{"compound": "m-hafnium dioxide", "system": "Hf-site Co, charge 0, spin 5/2, about C1 symmetry, nucleus: O with 1 Co at 1.85 Å and 2 Hf at 2.09 to 2.16 Å, 1.85 Å from the atom with the most spin", "method": "HSE06", "remark": "a lower, rearranged state exists", "net p spin on the atom (in its PAW sphere) [electrons]": 0.262}
{"compound": "β-silicon nitride", "space_group": "P63/m", "system": "Si-site Y, charge 0, spin 1/2, about Cs symmetry, nucleus: N with 3 Si at 1.71 to 1.74 Å, 2.71 Å from the atom with the most spin, mean of 2 alike", "method": "HSE06", "net p spin on the atom (in its PAW sphere) [electrons]": 0.021}
{"compound": "alpha-quartz SiO2", "space_group": "P3221", "system": "C on O's site next to interstitial Cu, charge 0, spin 1/2, about C1 symmetry, nucleus: O with 2 Si at 1.61 to 1.63 Å, 3.71 Å from the atom with the most spin", "method": "HSE06", "net p spin on the atom (in its PAW sphere) [electrons]": 0.003}
{"compound": "ZnO (zinc(II) oxide)", "system": "vacancy–Cu complex (V_{O}–Cu_{Zn}), charge +2, spin 1/2, about Cs symmetry, nucleus: O with 1 Cu at 1.89 Å and 3 Zn at 1.99 to 2.02 Å, 1.89 Å from the atom with the most spin", "method": "HSE06", "net p spin on the atom (in its PAW sphere) [electrons]": 0.093}
{"compound": "bixbyite indium sesquioxide", "system": "vacancy on the In sublattice, charge 0, spin 1/2, on the In site with 6 O at a mean 2.19 Å, about C2 symmetry, nucleus: O with 4 In at 2.16 to 2.23 Å, 2.78 Å from the atom with the most spin, mean of 2 alike", "method": "HSE06", "net p spin on the atom (in its PAW sphere) [electrons]": 0.015}
{"compound": "monoclinic zirconium oxide", "space_group": "P21/c", "system": "O–H complex (O_{i}–H_{i}), charge 0, spin 1/2, about C1 symmetry, nucleus: O with 1 H at 0.97 Å and 3 Zr at 2.28 to 2.40 Å, part of the defect, 2.04 Å from the atom with the most spin", "method": "HSE06", "remark": "this charge is never the stable one", "net p spin on the atom (in its PAW sphere) [electrons]": 0.215}
{"compound": "HfSiO4 (hafnium orthosilicate)", "space_group": "I41/amd", "system": "vacancy on the Si sublattice, charge 0, spin 1, about C1 symmetry, nucleus: O with 1 O at 1.21 Å, part of the defect and with the most spin", "method": "HSE06", "remark": "a lower, rearranged state exists; the state is in doubt", "net p spin on the atom (in its PAW sphere) [electrons]": 0.916}
{"compound": "InGaZnO4 (IGZO)", "space_group": "P2/m", "system": "O–Si complex (O_{i}–Si_{Ga}), Ga and Zn ordered in rows, charge 0, spin 1/2, about C1 symmetry, nucleus: O with 1 Si at 1.70 Å and 1 Zn at 1.93 Å, part of the defect and with the most spin", "method": "HSE06", "remark": "this charge is never the stable one", "net p spin on the atom (in its PAW sphere) [electrons]": 0.451}
{"compound": "HfZrO4", "space_group": "Pc", "system": "Al on Zr's site next to a vacancy of O, polar orthorhombic phase, Hf and Zr in alternate (001) planes, charge +2, spin 1/2, on the O site with 2 Hf and 2 Zr at a mean 2.19 Å, about C1 symmetry, nucleus: O with 1 Al at 1.95 Å, 1 Hf at 2.34 Å and 1 Zr at 2.51 Å, with the most spin", "method": "HSE06", "net p spin on the atom (in its PAW sphere) [electrons]": 0.646}
{"compound": "GaN (gallium(III) nitride)", "system": "vacancy–B complex (V_{Ga}–B_{Ga}), charge -1, spin 1, about C1 symmetry, nucleus: N with 1 B at 1.60 Å and 2 Ga at 1.99 to 2.00 Å, with the most spin", "method": "HSE06", "net p spin on the atom (in its PAW sphere) [electrons]": 0.550}
{"compound": "Si2N2O", "space_group": "Cmc21", "system": "O on N's site next to interstitial H, charge +1, spin 1/2, about C1 symmetry, nucleus: O with 2 Si at 1.60 to 1.65 Å, 2.34 Å from the atom with the most spin", "method": "HSE06", "remark": "this charge is never the stable one", "net p spin on the atom (in its PAW sphere) [electrons]": 0.022}
{"compound": "beta-gallia", "space_group": "C2/m", "system": "Ga-site Mg, charge +1, spin 1, on the Ga site with 6 O at a mean 2.00 Å, about C1 symmetry, nucleus: O with 2 Ga at 1.92 to 2.09 Å and 1 Mg at 2.15 Å, with the most spin", "method": "HSE06", "net p spin on the atom (in its PAW sphere) [electrons]": 0.700}